DFT results

Crystal & Case & Functional & Remark & Minimum segregation energy over all sites, relative to an interstitial site in bulk Rh (negative if bound) [eV] \\
\hline
N at the fcc Rh Σ9 (114)[1-10] symmetric tilt GB & one solute atom per 1.23 nm² & DFT (r2SCAN) & this method missed its lab check & -1.25 \\